First-principles data

| Compound | Symmetry | Method | Result |
|---|---|---|---|
| La4YON4 | C2/m, No. 12 | r2SCAN+rVV10 | shear modulus 77 GPa; Young's modulus 196 GPa |
| strontium zirconium tantalum oxide (Sr2ZrTaO6) | P2_1/c, No. 14 | r²SCAN | computed band gap 0.00 eV |
| Ba2SrBi6Ta6O27 | Immm, No. 71 | r²SCAN | computed band gap 2.64 eV |
| barium beryllium hydride (BaBeH4) | Pnma, No. 62 | r²SCAN | density 3.32 g/cm³; energy above competing phases -116 meV/atom; cohesive energy 3.06 eV/atom |